First-principles data

Compound, Space group, Case, Theory, Remark, Result
monoclinic Cd3Hg3Se2Te3S, No. 8, -, rev-vdW-DF2, doubtful: it includes the strain energy of another functional's geometry, formation energy from the elements -0.29 eV per atom
Ti3AlCN MAX phase, No. 164, -, PET-OMAD-S (machine-learned potential), -, softest optical mode frequency at q = 0 (negative if unstable) 74.55 cm⁻¹
Sn2Ge2S3Se, Cm, -, DFT-r2SCAN, doubtful: it relaxed to a cell whose proportions differ from the given one's by over 8%, compression modulus 31 GPa
orthorhombic La3YC8, No. 71, -, DFT-r2SCAN, -, formation energy from the elements -0.39 eV per atom
tetragonal Cu2ZnGeTe4, No. 82, (110) in-plane biaxial strain of +0.5%, DFT-HSE06, -, calculated bandgap energy 0.69 eV
tetragonal CsAgMgTe2, No. 119, "+3% uniaxial deformation along [100], cell otherwise fixed", DFT-r2SCAN, -, calculated smallest direct gap 2.075 eV
MAX-phase Ta2GaC, -, (0001) in-plane biaxial strain of -1.2%, DFT-HSE06, -, calculated bandgap energy 0.00 eV
monoclinic Mg2AsP3, No. 5, -, DFT-HSE06, -, formation energy from the elements -0.44 eV per atom
orthorhombic K2CaTe2, No. 72, -, DFT-r2SCAN, -, formation energy from the elements -1.43 eV per atom
Ba3SrSSe3, Pmmm, -, rMS-RPBEl, -, directional harmonic mean hole mass ⟨1/mh*⟩⁻¹ 0.579 m_e; ΔE_mix vs. Pmmm Ba4SSe3 and Pmmm Sr4SSe3 8.392 meV atom⁻¹
rhombohedral FeAuF6, No. 148, (10-10) in-plane biaxial strain of -0.8%, MACE-MPA-0 (machine-learned potential), -, softest optical mode frequency at q = 0 (negative if unstable) 41.75 cm⁻¹
In3Al2P2Sb3, R3m, -, DFT-r2SCAN, -, volume 28.9 Å^3/atom